{"compound": "unsaturated three-coordinated C with three C back-bonds close to the interface of SiO2 on diamond(111)", "system": "0.9 Å into the diamond from interface 1", "method": "HSE06 hybrid DFT", "remark": "one site in one model; one charge is only metastable; this method failed its lab check on Si and SiC", "vertical level above valence band of diamond (charge +1 to 0) [eV]": 0.41, "energy gained by relaxing the defect in charge state 0 from the geometry of charge state +1 [eV]": 0.46, "mass-weighted atomic displacement on charge capture or emission, ΔQ (+1/0) [amu^½ Å]": 0.6}
{"compound": "OH on clean ZrN(100)", "system": "molecular adsorbate, areal density 0.73 nm⁻²", "method": "r2SCAN+rVV10", "remark": "the program warned about an electronic state", "Bader charge on the adsorbate (net, positive for electron loss) [e]": -0.71, "adsorption-induced work function change [eV]": 0.10, "magnitude of the net Hirshfeld spin moment on the adsorbate [Bohr magnetons]": 0.00}